DFT results

Within r2SCAN, the (001) surface of V3B3C [Cmcm] (5.9 Å film) is found to have a specific surface energy of 3.62 J/m^2.
Within BEEF-vdW, a neutral potassium vacancy (V(K)) (5-fold site) in monoclinic potassium thorium oxide K4ThO4 [C2/m, No. 12] (27-atom cell) is found to have a total spin magnetic moment of the cell of 1 Bohr magnetons and a highest spin moment of any atom of 0.135 Bohr magnetons.